[r2SCAN on HSE06 geometries] diamond cubic Si, Fe–Ge defect pair (Fe_i–Ge_Si), charge +1, spin 3/2, about Cs symmetry, nucleus: Ge with 4 Si at 2.39 to 2.43 Å and 1 Fe at 2.83 Å, part of the defect, 2.83 Å from the atom with the most spin: Voronoi spin population of the atom = -0.018 electrons